First-principles data

| compound | space group | case | method | remark | result |
|---|---|---|---|---|---|
| cubic silicon carbide | No. 216 | in compression along [100], other stresses relaxed | RPBE | - | true compressive stress (at 0.8% compressive strain) 2.50 GPa; true compressive stress (at 2% compressive strain) 6.13 GPa; true compressive stress (at 4% compressive strain) 11.8 GPa; true compressive stress (at 6% compressive strain) 16.9 GPa; true compressive stress (at 8% compressive strain) 21.6 GPa; true compressive stress (at 10% compressive strain) 25.7 GPa |
| GaSb | F-43m | in compression along [100], other stresses relaxed | RPBE | - | true compressive stress (at 12% compressive strain) 4.80 GPa; true compressive stress (at 14% compressive strain) 5.07 GPa; true compressive stress (at 16% compressive strain) 5.15 GPa; true compressive stress (at 18% compressive strain) 5.16 GPa; true compressive stress (at 20% compressive strain) 4.97 GPa |
| cubic cadmium telluride | No. 216 | in compression along [100], other stresses relaxed | RPBE | past the first instability in r2SCAN | true compressive stress (at 30% compressive strain) 3.47 GPa |